Calculated properties

Compound	Space group	Functional	Result
Rh3AuGe4	Pm	DFT (r2SCAN)	heat of formation -0.43 eV atom⁻¹
MgPt6Bi	P4/mmm, tetragonal	DFT (r2SCAN)	stiffness coefficient c11 266 GPa; stiffness coefficient c12 167 GPa; stiffness coefficient c13 161 GPa; stiffness coefficient c33 253 GPa; stiffness coefficient c44 62.2 GPa; stiffness coefficient c66 80.4 GPa
Ag2PoI4	I4/m, tetragonal	r2SCAN+rVV10	distance to the convex hull 15 meV/atom; cohesive energy per atom 2.31 eV atom⁻¹; density ρ 6.21 g/cm^3; heat of formation with spin-orbit effects included -0.235 eV atom⁻¹
LaCrSbO6	Cc, monoclinic	r2SCAN+U	Cr quadrupolar coupling constant CQ (absolute value) 31.7 MHz; highest NQR transition frequency for Cr 15.9 MHz; EFG tensor eigenvalue Vzz for Sb 8.30 ×10²¹ V/m²; (Vxx − Vyy)/Vzz at the Sb site 0.33; Sb quadrupolar coupling constant CQ (absolute value) 109 MHz; highest NQR transition frequency for Sb 32.1 MHz
SrY5Zn6	Cmmm, orthorhombic	DFT (r2SCAN)	ħω_p 3.40 eV; Fermi velocity vF (rms) 3.73 ×10⁵ m/s; ρ0λ product 16.9 ×10⁻¹⁶ Ω m²; minimum plasma frequency 2.90 eV; maximum Drude plasma frequency 3.67 eV; product of bulk resistivity and mean free path (ρ0λ) along the optimal axis 14.5 ×10⁻¹⁶ Ω m²
Ba2Sr2Ca3	R-3m	DFT (r2SCAN)	electron occupation of the 5p subshell per barium atom 6.0; normalized first moment of the occupied Ba 5p projected density of states about EF -14.53 eV
Co5Al	C2/m, monoclinic	DFT (r2SCAN)	magnetic moment on the aluminum atom -0.07 μ_B
Rh3Zn3Sb	R-3m	DFT (r2SCAN)	incompressibility 159 GPa
Ag2MnO2(PO4)	C2/m	hybrid DFT (HSE06)	average electron effective mass 1.70 m₀
CrV16O41	Pmm2, orthorhombic	r2SCAN+U+rVV10 shifted to the HSE06 gap	computed optical absorption onset relative to Eg 0.13 eV; lowest photon energy with direct absorption coefficient α_dir ≥ 10 μm⁻¹ 0.78 eV; direct absorption coefficient at 589 nm 5.8 per μm; limiting efficiency of a 0.5-micrometre-thick solar cell based on the direct absorption spectrum 11.8 %
Mg3Rh3Ga	Cmmm, orthorhombic	DFT (r2SCAN)	incompressibility 106 GPa
Sr2Zn3AlGe4	P-4m2, tetragonal	DFT (r2SCAN)	lightness in the CIE L*a*b* color space 76; CIE 1976 a* coordinate -1; b* (CIELAB color) -4; chroma C* 4
Pt2AuB2	I4/mmm, tetragonal	DFT (r2SCAN)	elastic shear modulus 65.2 GPa; modulus of elasticity in tension 175 GPa; Poisson's ratio σ 0.34; density ρ 15.7 g/cm^3; bulk modulus (K) 188 GPa; A^U 0.92
TiH2S	R3m	DFT (r2SCAN)	nearest-neighbour Ti–H distance 1.89 Å; smallest hydrogen–hydrogen separation d_min 1.90 Å; nearest-neighbour H–S distance 2.36 Å
Y6Cu5Ag	Cmmm, orthorhombic	DFT (r2SCAN)	Y 4d contribution to N(EF) in states per eV per Y atom 0.72; Cu 3d contribution to N(EF) in states per eV per Cu atom 0.090; Ag 4d contribution to N(EF) in states per eV per Ag atom 0.053
Nb2MnNi3	P63/mmc	DFT (r2SCAN)	magnetization M 0.43 μ_B/atom
KTlAl2Br8	R-3, rhombohedral	r2SCAN+rVV10	heat of formation -1.38 eV atom⁻¹
LiYHfS4	Imma, orthorhombic	DFT (r2SCAN)	distance to the convex hull 0.0 meV/atom; cohesive energy per atom 5.40 eV atom⁻¹; density ρ 4.15 g/cm^3; heat of formation with spin-orbit effects included -1.991 eV atom⁻¹
Y4Co3Cu	Pmm2	DFT (r2SCAN)	Y 4d contribution to N(EF) in states per eV per Y atom 0.58; Co 3d contribution to N(EF) in states per eV per Co atom 0.39; Cu 3d contribution to N(EF) in states per eV per Cu atom 0.088
MnInZrF7	Cmcm, orthorhombic	hybrid DFT (HSE06)	max abs(m) in Mn atomic spheres 4.30 μ_B
K2LiGeCl5	Cmc21	r2SCAN+rVV10	distance to the convex hull 77 meV/atom; cohesive energy per atom 3.33 eV atom⁻¹; density ρ 2.37 g/cm^3
C7H3F3O2	P2_1/c, monoclinic	r2SCAN+rVV10	distance to the convex hull 266 meV/atom; cohesive energy per atom 5.30 eV atom⁻¹; density ρ 1.94 g/cm^3
NaInAs	C2/m, monoclinic	hybrid DFT (HSE06)	computed minimum direct energy gap 0.93 eV; bandgap calculated with spin–orbit coupling (SOC) 0.73 eV
rubidium hexafluorohafnate(IV)	P-3m1, trigonal	DFT (r2SCAN)	bulk modulus (K) 28.0 GPa